First-principles data

AgAl4Te7 in Pmn21 was studied in r²SCAN+rVV10, where its nearest neighbours (Al–Te) equals 2.60 Å and its nearest neighbours (Ag–Te) equals 2.70 Å.
Within r2SCAN meta-GGA, O7P2Pa in P2_12_12_1 is found to have a nearest neighbours (P–O) of 1.51 Å and a nearest neighbours (Pa–O) of 2.25 Å.
Within r2SCAN meta-GGA, AuOScY2 in P4/mmm is found to have a nearest neighbours (Sc–O) of 2.17 Å, a nearest neighbours (Y–O) of 2.36 Å and a nearest neighbours (Y–Au) of 3.21 Å.
Within r2SCAN meta-GGA, Se4Y5Zn in I4/m is found to have a nearest neighbours (Y–Zn) of 2.82 Å and a nearest neighbours (Y–Se) of 2.88 Å.
Within r2SCAN meta-GGA, Al2B28Sc in P1 is found to have a nearest neighbours (B–B) of 1.72 Å, a nearest neighbours (Al–B) of 2.03 Å and a nearest neighbours (Sc–B) of 2.41 Å.
Br4Pa in I4_1/amd was studied in r²SCAN+rVV10, where its nearest neighbours (Pa–Br) equals 2.83 Å.
Within r2SCAN meta-GGA, Pd2AgTe in Fm-3m is found to have a nearest neighbours (Pd–Ag) of 2.84 Å and a nearest neighbours (Pd–Te) of 2.84 Å.
Within r2SCAN meta-GGA, N7RaSi4Yb in P6_3mc is found to have a nearest neighbours (Si–N) of 1.71 Å, a nearest neighbours (Yb–N) of 2.31 Å and a nearest neighbours (Ra–N) of 3.00 Å.
Within r²SCAN+rVV10, AsCl12Cs4In in P4/mmm is found to have a nearest neighbours (As–Cl) of 2.26 Å, a nearest neighbours (In–Cl) of 2.52 Å and a nearest neighbours (Cs–Cl) of 3.48 Å.
Within r²SCAN+rVV10, Sr2ZnBiSb in Cmc21 is found to have a nearest neighbours (Zn–Bi) of 2.82 Å, a nearest neighbours (Zn–Sb) of 2.84 Å and a nearest neighbours (Sr–Bi) of 3.26 Å.
AlBr3NS in P2_1/c was studied in r²SCAN+rVV10, where its nearest neighbours (N–S) equals 1.66 Å, its nearest neighbours (Al–N) equals 1.94 Å and its nearest neighbours (Al–Br) equals 2.26 Å.
BCoFe in Pnma was studied in r2SCAN meta-GGA, where its nearest neighbours (Co–B) equals 2.04 Å and its nearest neighbours (Fe–B) equals 2.28 Å.
H6Li3Rh in Pnma was studied in r2SCAN meta-GGA, where its nearest neighbours (Rh–H) equals 1.62 Å and its nearest neighbours (Li–H) equals 1.84 Å.
Within r2SCAN meta-GGA, PaPt5 in F-43m is found to have a nearest neighbours (Pt–Pt) of 2.63 Å and a nearest neighbours (Pa–Pt) of 3.10 Å.
Within r²SCAN+U, Cr3O16RuSr8 in I422 is found to have a nearest neighbours (Cr–O) of 1.88 Å, a nearest neighbours (Ru–O) of 1.92 Å and a nearest neighbours (Sr–O) of 2.46 Å.
BiFe2Pd8 in C2/m was studied in r2SCAN meta-GGA, where its nearest neighbours (Fe–Pd) equals 2.57 Å and its nearest neighbours (Pd–Bi) equals 2.74 Å.
Within r2SCAN meta-GGA, Ca2La3Mg3 in Immm is found to have a nearest neighbours (Ca–Mg) of 3.40 Å and a nearest neighbours (La–Mg) of 3.43 Å.
Li3SbSe4 in I-42m was studied in r²SCAN+rVV10, where its nearest neighbours (Sb–Se) equals 2.49 Å and its nearest neighbours (Li–Se) equals 2.51 Å.
Within r2SCAN meta-GGA, FeTa2V3 in R-3m is found to have a nearest neighbours (V–Fe) of 2.47 Å and a nearest neighbours (Ta–V) of 2.88 Å.
C10H12N2O7 in P1 was studied in r²SCAN+rVV10, where its nearest neighbours (H–O) equals 0.98 Å, its nearest neighbours (H–N) equals 1.03 Å, its nearest neighbours (C–H) equals 1.08 Å, its nearest neighbours (C–O) equals 1.22 Å, its nearest neighbours (C–N) equals 1.33 Å and its nearest neighbours (C–C) equals 1.39 Å.
BaCr2P2 in I4/mmm was studied in r2SCAN meta-GGA, where its nearest neighbours (Cr–P) equals 2.40 Å and its nearest neighbours (Ba–P) equals 3.40 Å.
Within r2SCAN meta-GGA, Ga3RhSn2Y3 in P-62m is found to have a nearest neighbours (Rh–Ga) of 2.69 Å, a nearest neighbours (Y–Rh) of 2.82 Å and a nearest neighbours (Ga–Sn) of 2.91 Å.
Ba5RhAg2O in Cmc21 was studied in r2SCAN meta-GGA, where its nearest neighbours (Ba–O) equals 2.38 Å, its nearest neighbours (Ba–Rh) equals 2.80 Å and its nearest neighbours (Ba–Ag) equals 3.46 Å.
BaGaMg2Pd in P4/mmm was studied in r2SCAN meta-GGA, where its nearest neighbours (Pd–Ga) equals 2.46 Å, its nearest neighbours (Mg–Pd) equals 2.55 Å and its nearest neighbours (Ba–Mg) equals 3.54 Å.
GeLa6Sn2Te3 in C2/m was studied in r²SCAN+rVV10, where its nearest neighbours (La–Ge) equals 3.10 Å, its nearest neighbours (La–Sn) equals 3.20 Å and its nearest neighbours (La–Te) equals 3.28 Å.
Within r2SCAN meta-GGA, CoTi2V in Fm-3m is found to have a nearest neighbours (Ti–Co) of 2.65 Å and a nearest neighbours (Ti–V) of 2.65 Å.
LiYAs2O7 in C2 was studied in r2SCAN meta-GGA, where its nearest neighbours (As–O) equals 1.66 Å, its nearest neighbours (Y–O) equals 2.19 Å and its nearest neighbours (Li–O) equals 2.20 Å.
MgHfZn11 in C2/m was studied in r2SCAN meta-GGA, where its nearest neighbours (Zn–Zn) equals 2.51 Å, its nearest neighbours (Mg–Zn) equals 2.59 Å and its nearest neighbours (Hf–Zn) equals 3.03 Å.
C10H13ClN2O4S in C2/m was studied in r²SCAN+rVV10, where its nearest neighbours (H–O) equals 0.97 Å, its nearest neighbours (H–N) equals 1.04 Å, its nearest neighbours (C–H) equals 1.08 Å, its nearest neighbours (C–N) equals 1.31 Å, its nearest neighbours (C–O) equals 1.32 Å and its nearest neighbours (C–C) equals 1.38 Å.
Within r2SCAN meta-GGA, Cr3Mn in Immm is found to have a nearest neighbours (Cr–Cr) of 2.60 Å and a nearest neighbours (Cr–Mn) of 2.61 Å.
Within r²SCAN+rVV10, S7Sb2Ta2 in Imm2 is found to have a nearest neighbours (Ta–S) of 2.40 Å and a nearest neighbours (Sb–S) of 2.48 Å.
PdSbSc in P6_3mc was studied in r2SCAN meta-GGA, where its nearest neighbours (Pd–Sb) equals 2.71 Å and its nearest neighbours (Sc–Pd) equals 2.79 Å.